First-principles data

| Compound | Symmetry | Case | Functional | Remark | Result | experiment |
|---|---|---|---|---|---|---|
| MgVGe | #129 | under 2 GPa | LDA | - | average volume per atom 15.6 Å3/atom | - |
| ZnAl4P4S | #160 | - | vdW-DF-C09 | - | m_e* 0.35 m_e | - |
| LaAg2Al2 | #139 | - | GGA-PBEsol | without LO-TO splitting | top zone-centre optical mode 344 cm⁻¹ | - |
| La2GeMoO8 | #82 | - | LC-ωPBE | - | average volume per atom 13.5 Å3/atom | - |
| Ga2TeS | P-3m1 | - | HSEsol | - | calculated electronic band gap 1.45 eV | - |
| Zr2VCN | #5 | - | MACE-MPA-0 (machine-learned potential) | - | bulk modulus B 188 GPa | - |
| K2SrPb2Se4 | #12 | - | SevenNet-l3i5 (machine-learned potential) | - | bulk modulus B 17 GPa | - |
| AgHg2InSe4 | #121 | -2% (001) biaxial strain | r²SCAN | - | average volume per atom 28.5 Å3/atom | - |
| Na2LiIrBr6 | #164 | - | DD-PBE0 | - | calculated minimum direct band gap 4.616 eV | - |
| MgZn3Hg2S5Se | #8 | - | PET-OMAD-S (machine-learned potential) | - | polycrystalline transverse sound velocity 2.011 km s⁻¹; Debye characteristic temperature from elastic data 239.7 K | - |
| AlB2N3 | #36 | +3% (001) biaxial strain | AM05 | - | calculated minimum direct band gap 4.044 eV | - |
| ordered Si0.5Sn0.5 | #199 | - | GGA-PBEsol | - | electronic DOS in a window of about ±0.4 eV centered on the Fermi energy 0.385 states/eV per atom | - |
| HfZr3V4Sn4 | #38 | - | r²SCAN | doubtful: the cell and its end members may not have kept one structure | E_mix (ref. HfVSn and ZrVSn, both I4/mmm) -0.042 meV per atom | - |
| AgTlGeF6 | #149 | biaxially strained by -4.5% in the (0001) plane, cell otherwise fixed | LDA | - | calculated minimum direct band gap 2.772 eV | - |
| LuGa3Al2 | #164 | - | MACE-MPA-0 (machine-learned potential) | - | lowest zone-centre optic mode frequency (negative when imaginary) 67.18 cm⁻¹ | - |
| MnZn2CoSe4 | #111 | ε_[001] = -0.75%, uniaxial | MACE-MPA-0 (machine-learned potential) | doubtful: it relaxed to a cell whose proportions differ from the given one's by over 8% | average volume per atom 23.1 Å3/atom | - |
| CoAs2O6 | #162 | - | GGA-PBEsol | not the ground state | magnetization M 0.33 μB per atom | - |
| Ru3Rh2Al5 | P2/m | on the lattice of Ru3Ni2Al5 | HSE06 | - | electronic DOS in a window of about ±0.2 eV centered on the Fermi energy 0.255 states/eV per atom | - |
| Mg2HgZn2S5 | #160 | - | AM05 | - | average volume per atom 21.8 Å3/atom | - |
| scheelite-type barium tungsten oxide | #88 | under +3.6% shear between [110] and [001] | GGA-PBEsol | - | strain energy 1.791 meV per atom; shear stress σ_s 0.963 GPa | - |
| NbW3 | #123 | - | HSE06 | - | average volume per atom 16.2 Å3/atom | - |
| TaNbSi2P2 | #99 | - | r²SCAN | - | basal-plane ρ_e-ph at 300 K 45.55 μΩ cm; phonon contribution to the c-axis resistivity at 300 K 58.79 μΩ cm; λ_ep 0.306; electronic mean free path at T = 300 K 7.785 nm | - |
| Mg2Cd2HgSeTe4 | #8 | -3% (010) biaxial strain | r²SCAN | without LO-TO splitting | top zone-centre optical mode 295 cm⁻¹ | - |
| BaSrTiNbO6 | #216 | using the BaSrZrNbO6 cell parameters | r²SCAN | - | λ_ep 0.319; electronic mean free path at T = 300 K 5.574 nm | - |
| SrLiN | I4mm | - | WC | - | E_form -0.28 eV/atom | - |
| NaH2I | #11 | - | HSE06+D3 | - | calculated minimum direct band gap 5.471 eV | - |
| NaCd2AlS4 | #121 | - | HSE06 | - | calculated electronic band gap 3.09 eV | - |
| HfGeN2O | I4mm | - | SCAN+rVV10 | - | E_form -1.36 eV/atom | - |
| WMoNiAl | #216 | - | r²SCAN | doubtful: a missing or small moment may come from starting with too little spin, or none | E_form -0.02 eV/atom | - |
| alpha-beryllium monoxide | - | under +4.5% shear between [1-100] and [11-20] | r²SCAN | - | average distance from each atom to its closest neighbor 1.630 Å; distance from beryllium to the closest atom in its first coordination shell 1.630 Å; maximum first-shell bond length around beryllium 1.657 Å | - |
| Y3GaO6 | #36 | under 12 GPa | r²SCAN+D3(BJ)+SOC | - | average volume per atom 12.3 Å3/atom | - |
| strontium monoselenide | #160 | - | PBE0 | - | calculated electronic band gap 3.87 eV | SrSe (NaCl type, Fm-3m): band gap = 3.81 eV (single crystal, 2 K, indirect, X conduction band to Gamma valence band) |